Computed values

[transition-state theory on rev-vdW-DF2//r2SCAN+rVV10] Cu native-oxide surrogate, Cu2O(100) with 5.6 bridging OH per square nanometer, reaction Ti(NMe2)4 → Ti(NMe2)3* + NMe2* (with further changes of bonds; Ti(NMe2)4 = tetrakis(dimethylamido)titanium), A = 1.43 nm², P = 10 Pa (remark: this method missed its lab check on sticking probabilities; other bonds change too; the product can fall back, so it assumes a further step that takes 1 s; with estimated vibrations): log10 of the net rate per site in s⁻¹, ignoring competing reactions (150 °C) = -3.6, log10 of the net rate per site in s⁻¹, ignoring competing reactions (250 °C) = -3.7, log10 of the net rate per site in s⁻¹, ignoring competing reactions (350 °C) = -4.0, log10 of the net rate per site in s⁻¹, ignoring competing reactions (450 °C) = -5.4
[r²SCAN] O-doped Σ3 (112)[1-10] symmetric tilt grain boundary of fcc Ir, 1 solute atom per 0.72 nm² (remark: not checked against measurements): free-surface segregation energy from a substitutional site in bulk Ir (negative if bound) (solute left where the cleavage finds it) = -3.56 eV
[transition-state theory on PBE0-D3(BJ)] gas-phase reaction BiF3 + NH3 → BiF2(NH2) + HF (remark: not checked against measurements; the saddle lies below the separated products; the barrier from the reactants' complex may be much higher): log10 of the rate per molecule in s⁻¹ under 100 Pa of the co-reactant (200 °C) = 1.7, log10 of the rate per molecule in s⁻¹ under 100 Pa of the co-reactant (300 °C) = 2.7, log10 of the rate per molecule in s⁻¹ under 100 Pa of the co-reactant (400 °C) = 3.0
[harmonic transition-state theory on RPBE//rev-vdW-DF2] reaction tmeda* → CH3N(CH2)CH2CH2N(CH3)CH3* + H* on Al/Co-terminated CoAl(110), tmeda: tetramethylethylenediamine: log10 of the backward rate constant in s⁻¹ (300 °C, per site at unit coverages) = 2.6, log10 of the reaction probability per collision from the gas (300 °C) = -14.8
[r2SCAN+rVV10] atomic Cl adsorbed on Si(111), with one OH on each top Si atom, coverage of 0.87 nm⁻² (remark: not checked against measurements; a self-trapped state could be lower; the gap nearly closes, so it's sensitive to the cell and method; an idealized termination): adsorption energy (negative if bound) = -2.37 eV, adsorption energy (against half a free Cl2 molecule) = -1.06 eV
[transition-state theory on r2SCAN+rVV10] dried amorphous SiO2, with strained, exposed Si and 1.4 free OH per nm², reaction MoCl5 → MoCl4* + Cl* at a full inhibitor layer of aniline (bound by aniline → C6H6N* + H*; 1.4 per nm²), 1.45 nm² cell, gas at 10 Pa (remark: not checked against measurements; one patch of a glass that a learned potential made; the slab has a lower form; with estimated vibrations): Arrhenius activation energy of the reaction from the adsorbed state (400 °C) = 1.55 eV, log10 of the prefactor of the reaction from the adsorbed state in s⁻¹ (400 °C) = 13.2, log10 of the rate constant of the reaction from the adsorbed state in s⁻¹ (400 °C) = 1.6, log10 of the reverse rate constant in s⁻¹ (400 °C) = 3.5, log10 of the forward rate per site in s⁻¹, ignoring the reverse reaction (400 °C) = -4.1
[r²SCAN] W substituting for Al at the (101)[010] symmetric tilt grain boundary in θ-CuAl2, most stable site, one solute atom per 0.92 nm² (remark: a lower structure of the clean boundary exists): shortest W-Al distance from the solute = 2.62 Å, shortest W-Cu distance from the solute = 2.78 Å, Bader charge of the W solute = -1.39 e, Voronoi volume of the W solute = 16.1 Å³
[HSE06 on r2SCAN geometries] amorphous In-Ga-Zn oxide (In:Ga:Zn = 1:2:1), Zn atom (bonded to 4 O at 1.90 to 2.08 Å), defect-free, quenched sample 1 (remark: such values missed their lab check; a learned potential made the glass): quadrupole coupling C_Q of ⁶⁷Zn = -22.5 MHz